Calculated properties

tungsten diarsenide in C2/m, (010) plane strained biaxially by -2.4%; PW91; electronic DOS in a window of about ±0.2 eV centered on the Fermi energy: 0.408 states/eV per atom